Crystal, Case, Method, Remark, "Binding energy of occupied level 31, counted from the highest, with levels of like energy grouped [eV]", "Binding energy of occupied level 32, counted from the highest, with levels of like energy grouped [eV]", "Binding energy of occupied level 33, counted from the highest, with levels of like energy grouped [eV]", "Binding energy of occupied level 34, counted from the highest, with levels of like energy grouped [eV]", "Binding energy of occupied level 35, counted from the highest, with levels of like energy grouped [eV]"
gaseous Co(CO)(NO)(SMe2), name: carbonyl(dimethyl sulfide)(nitrosyl)cobalt, G0W0@ωB97X-D3(BJ)//ωB97X-D3(BJ), not checked against measurements; spin-contaminated, 21.5, 23.7, 26.1, 33.5, 34.4